Simulation summary

Formula, System, Method, Remark, Isotropic hyperfine constant a of ⁵⁵Mn [MHz], A_aniso(⁵⁵Mn) (A∥ = A_iso + 2A_aniso) [MHz]
hexagonal gallium nitride, "F_N–Mn_Ga complex, charge +2, spin 2, about Cs symmetry, nucleus: Mn with 3 N at 1.90 to 1.92 Å and 1 F at 2.29 Å, part of the defect and with the most spin", r²SCAN on HSE06 geometries, "transition-metal guests' couplings missed their lab check; the orbital term is left out, and may be large", 33.2, 19.6